r2SCAN meta-GGA predicts that an extra Mo atom in amorphous SrTiO3 (charge 0, mean over cells' lowest sites) (remark: this method missed its lab check; a learned potential made the glass) has a nearest-neighbour distance from Mo of 1.94 Å.
r2SCAN meta-GGA predicts that Mo interstitial in a-As2Se3 (net charge +2, mean of per-cell minimum-energy sites) (remark: this method missed its lab check; a learned potential made the glass; the guest binds to a flaw of the glass in some cells) has a nearest-neighbour distance from Mo of 2.33 Å.
r2SCAN meta-GGA gives Mo interstitial in a-Hf2Si2O5N2 (net charge +3, mean of per-cell minimum-energy sites) (remark: this method missed its lab check; a learned potential made the glass) a nearest-neighbour distance from Mo of 2.00 Å.
r2SCAN meta-GGA predicts that Mo interstitial in a-GeS2 (net charge +1, mean of per-cell minimum-energy sites) (remark: this method missed its lab check; a learned potential made the glass; the guest binds to a flaw of the glass in some cells) has a nearest-neighbour distance from Mo of 2.38 Å.